Calculated properties

Within rev-vdW-DF2, CHCHCCHCO* → CHCHCCHC* + O* on Ir(100) is found to have a d(C–O) at the transition state for the bond being cleaved of 2.02 Å, an imaginary frequency of the transition state (magnitude, rigid slab) of 376 cm^-1, a q_Bader(ads) at the TS of -1.21 e and a change in forward activation energy on including zero-point energy of -0.05 eV.

Within DFT-r2SCAN, an O atom (bonded to 2 In and 2 Zn; 3.41 Å from the defect) at interstitial H (charge -1; as a hydroxyl; nearest metals Zn at 2.2 Å, In at 2.3 Å, In at 2.4 Å, In at 2.6 Å and Zn at 2.7 Å) in amorphous indium-zinc oxide (2:1 In:Zn) (remark: not checked against measurements; a learned potential made the glass; it may ionize in a larger cell; metals trap two of the electrons, and in HSE06 such forms are almost never as stable as charge +1; includes a lasting rearrangement of the glass; without the cell's charged background, about 0.2 eV higher per unit of positive charge; with the core hole its sign may differ) is found to have an initial-state O 1s core-level binding energy shift relative to the O average in the defect-free film of 0.29 eV and a defect-induced initial-state shift in the O 1s binding energy of the same atom of 0.26 eV.

An O atom (bonded to 4 In; 2.98 Å from the defect) at an O vacancy holding two H (charge 0; as two H on metals; the missing O was bonded to 3 In; nearest metals In at 2.2 Å, In at 2.3 Å, In at 2.4 Å, In at 3.2 Å and In at 3.2 Å) in am-In2O3 was studied in DFT-r2SCAN (remark: such values missed their lab check; a learned potential made the glass), where its electric quadrupole coupling constant C_Q of the O-17 nucleus equals 3.70 MHz and its quadrupolar asymmetry parameter ηQ equals 0.52.

Within PBEsol with spin-orbit coupling, 1L CuInP2Se6 (CuInP2S6 prototype) (+1% equibiaxial strain, geometry optimization from a polar initial guess, dipole moment upward) (remark: not checked against measurements) is found to have a vacuum-aligned VBM at Γ (upper-side vacuum) of -5.393 eV and a conduction band minimum at Γ relative to the top vacuum level of -4.484 eV.

Within LAK on r2SCAN geometries, a Ga atom (bonded to 4 O; 3.24 Å from the defect) at an O vacancy (charge +2; the missing O was bonded to 4 Zn; nearest metals Zn at 2.1 Å, Zn at 2.4 Å, Zn at 2.6 Å, Zn at 3.0 Å and Ga at 3.2 Å) in amorphous gallium-zinc oxide (1:5 Ga:Zn) (remark: such values missed their lab check; a learned potential made the glass; includes a lasting rearrangement of the glass) is found to have a quadrupole interaction constant C_Q of the ⁷¹Ga nucleus of -19.2 MHz.

The removal of one surface atom as RhO2(g) on Rh(111) slab, initially bare, with O surface coverage of 12.1 atoms per square nanometre (surface unit cell of 0.75 nm²) was studied in RPBE//r2SCAN+rVV10 (remark: not checked against measurements; a rebuilt layer, which a real surface needn't reach; an upper bound; r2SCAN+rVV10's magnetism here may be an artefact), where its removal energy at the easiest site found, with any ligands taken from the surface equals 3.59 eV.

An O atom (bonded to 3 Ga; 3.66 Å from the defect) at an O vacancy (charge 0; the missing O was bonded to 3 Ga; nearest metals Ga at 1.4 Å, Ga at 1.6 Å, Ga at 2.8 Å, Ga at 3.2 Å and Ga at 3.4 Å) in amorphous indium-gallium oxide (1:5 In:Ga) was studied in DFT-r2SCAN (remark: such values missed their lab check; a learned potential made the glass), where its electric quadrupole coupling constant C_Q of the O-17 nucleus equals 5.90 MHz and its quadrupolar asymmetry parameter ηQ equals 0.29.

Boron replacing oxygen in α-alumina (space group R-3c) was studied in r2SCAN with HSE06 band edges (remark: the host's gap may be too narrow), where its (+3/+2) charge transition level above the VBM equals 3.93 eV and its (+3/+2) charge transition level below the CBM equals 4.18 eV.

Within G0W0@ωB97X-D3(BJ)//ωB97X-D3(BJ), gaseous C6H5F (name: fluorobenzene) is found to have a vertical ionization energy from occupied level 7 (counted from the HOMO, degenerate levels as one) of 15.1 eV, a vertical ionization energy from occupied level 8 (counted from the HOMO, degenerate levels as one) of 15.5 eV, a vertical ionization energy from occupied level 9 (counted from the HOMO, degenerate levels as one) of 16.2 eV, a vertical ionization energy from occupied level 10 (counted from the HOMO, degenerate levels as one) of 16.7 eV, a vertical ionization energy from occupied level 11 (counted from the HOMO, degenerate levels as one) of 17.0 eV and a vertical ionization energy from occupied level 12 (counted from the HOMO, degenerate levels as one) of 18.4 eV.

A nickel substitutional in diamond (carbon) (charge -1, spin 3/2, about Td symmetry, nucleus: C with 4 C at 1.54 to 1.55 Å, 2.95 Å from the atom with the most spin, mean of 12 alike) was studied in DFT-HSE06, where its smallest-magnitude principal value of the ¹³C hyperfine tensor equals 1.47 MHz, its ¹³C hyperfine tensor eigenvalue with the second-largest absolute value equals 2.12 MHz, its largest-magnitude principal component of the carbon-13 HFC tensor equals 3.16 MHz and its core spin-polarisation contribution to the ¹³C Fermi contact term equals -0.45 MHz.

Within harmonic transition-state theory on rev-vdW-DF2, the reaction cyclo[C(CH3)(Si)CHCHCHCH]* → (MeCp)* + Si* on Si-terminated HfSi(210) (axes b < c < a) (remark: this method missed its lab check on barriers; the barrier may be too low, as DFT didn't follow the whole path) is found to have a decadic logarithm of the forward rate coefficient in s⁻¹ at 200 °C of 10.3, a decadic logarithm of the forward rate coefficient in s⁻¹ at 300 °C of 10.8, a decadic logarithm of the forward rate coefficient in s⁻¹ at 400 °C of 11.2 and a log10 of the reverse rate constant in s⁻¹ at 300 °C, per site at unit coverages of 2.7.

the third transition state in the aqueous oxidation of the Si-C bond of SiF3-CH2SiH3 (a cluster model of SiC or SiCO) by H2O2 with F⁻ (3 further explicit waters, etchant at 1 mol/L, its parts already together, multistep oxidation; at this point: C-O forms, Si-C breaks and O-O breaks) was studied in B3LYP-D4/C-PCM, where its Si-C bond distance (bond to the leaving group) equals 2.007 Å and its magnitude of the imaginary frequency ν‡ equals 518 cm^-1.